Within r²SCAN, Y2ZrN3 (P-3m1, no. 164) is found to have a width of the clear window above the lowest plasmon of 0.62 eV, a width of the hyperbolic range of photon energy of 0.00 eV, a chroma C* of 41, a lightness L* of 37, a redness a* of 36 and a yellowness b* of -20.
Bi2MgSnSeS4 (P3m1) was studied in r²SCAN with the gap of HSE06, with independent particles, where its film's extinction coefficient k at 365 nm equals 2.29 and its film's refractive index n at 365 nm equals 4.39.
Within r²SCAN+DMFT at 600 K with a fixed double counting, TaMnCo6 (Fm-3m, no. 225) (double counting: fixed, bands: r2scan, kelvin: 600) is found to have a resistivity's change with a tenth of the assumed scattering rate of 44 %, a paramagnet's power factor at 600 K by DMFT of 4.0 μW/(cm K²) and a paramagnet's electronic thermal conductivity at 600 K by DMFT of 26.6 W/(m K).
Within r²SCAN+rVV10, Nd2(XeF2)5(AsF6)6 (C2/m, no. 12) is found to have a shear modulus of 6 GPa and a Young's modulus of 17 GPa.
Within r²SCAN, Zr8Ta3SbO26 (C2) is found to have a density of 7.32 g/cm³, an energy above competing phases of 3 meV/atom and a cohesive energy of 7.19 eV/atom.
HfTaWB2 (P4/mbm, no. 127) was studied in r²SCAN (remark: metallic, and in good metals electrons carry most of the heat), where its Debye mean of the sound speeds equals 3.97 km/s, its highest sound speed in any direction equals 6.05 km/s, its lowest sound speed in any direction equals 3.31 km/s, its acoustic impedance of a polycrystal equals 87.4 MRayl and its least lattice thermal conductivity at 300 K by Cahill's model equals 1.14 W/(m K).
TlBiTeSe (R3m, no. 160) (temperature: 300) was studied in r²SCAN+rVV10, where its lattice thermal conductivity in its best direction at 300 K by the Boltzmann equation in r2SCAN equals 1.10 W/(m K), its mean lattice thermal conductivity with one isotope of each element at 300 K by the Boltzmann equation in r2SCAN equals 1.01 W/(m K), its share of the heat-carrying phonons' scattering that is by four-phonon collisions at 300 K by the Boltzmann equation in r2SCAN equals 14.0 %, its free path beyond which half of the heat is carried at 300 K by the Boltzmann equation in r2SCAN equals 10.3 nm, its lattice thermal conductivity along a at 300 K by the Boltzmann equation in r2SCAN equals 1.10 W/(m K) and its lattice thermal conductivity along b at 300 K by the Boltzmann equation in r2SCAN equals 1.10 W/(m K).
Within r²SCAN+U, ZnMn3O4 (I-42m) is found to have a frequency of the strongest infrared line of 389 cm⁻¹, a strength of the strongest infrared line of 2737 km/mol per formula unit, a strength per volume of all the infrared lines of 39.54 km/mol per Å³, a share of the strongest infrared line in the strength of all of 67 % and a highest vibration at Γ, without the longitudinal shift of 520 cm⁻¹.
Within r²SCAN, BaRh2Ge2 (I4/mmm) is found to have a shear modulus of 43 GPa and a Young's modulus of 108 GPa.
TaV2O6 (P1) was studied in HSE06, on the structure from r²SCAN+U, where its electronic permittivity equals 5.08.
CaY3Te4 (Pm-3m, no. 221) was studied in r²SCAN+rVV10, where its calculated band gap equals 0.00 eV.
Within the Bethe-Salpeter equation for an X-ray absorption spectrum (on r²SCAN's bands), phosphorus trifluoride (PF3) (R3m, no. 160) is found to have a cross-section at the first peak of the P K edge by the Bethe-Salpeter equation of 1.27 Mb.
Mg7Si2Bi2 (Fd-3m, no. 227) was studied in r²SCAN, where its bulk modulus equals 47 GPa.
Within r²SCAN, NaZn2InTe4 (Pmn21) is found to have a bulk modulus of 35 GPa.
The (011) face of (NO)F·4HF (Cc, no. 9) was studied in r²SCAN+rVV10, where its surface energy equals 0.22 J/m².
Mg3GeBr3 (Pm-3m, no. 221) was studied in GGA-PBEsol, where its density equals 3.80 g/cm³, its energy above competing phases equals 279 meV/atom and its states at Fermi level equals 0.73 per eV per atom.